Simulation summary

| compound | space group | system | theory | remark | result |
|---|---|---|---|---|---|
| InGa4P3As2 | R3m | at 1.5 GPa | optB86b-vdW | - | cell volume per atom 22.2 Å3/atom |
| Cs2ScAlTe4 | C2 | - | GAM | - | average electronic part of the relative permittivity 4.730; long-wavelength index of refraction (isotropic average) 2.175 |
| Ba2HfZrSi2O10 | P-1 | - | MACE-MPA-0 (machine-learned potential) | doubtful: the cell and its end members may not have kept one structure | mixing energy relative to BaHfSiO5 and BaZrSiO5 in the C2/c structure 0.391 meV atom⁻¹ |
| In5Ge | Cmmm | lattice fixed to that of In5Sn | r2SCAN | doubtful: a control may not isolate what it is meant to, or may not be quite as described | unscreened plasma energy averaged over polarisation directions 7.966 eV; direction-averaged ρλ 9.368 10⁻¹⁶ Ω m² |
| Ti6Nb2VZn3 | Cmmm | - | SOGGA11 | - | cell volume per atom 17.0 Å3/atom |
| Hf2NbSn | P4/mmm | - | r2SCAN | without LO-TO splitting | top zone-centre optical mode 193 1/cm |
| Au3PS4 | Pmn21 | - | PBEsol | doubtful: it relaxed to a cell whose proportions differ from the given one's by over 8% | enthalpy of formation -0.01 eV/atom |
| Ba2Sc2P2N | I4/mmm | - | LDA | - | electronic density of states near the Fermi level (within about 0.2 eV) 0.500 states/eV per atom |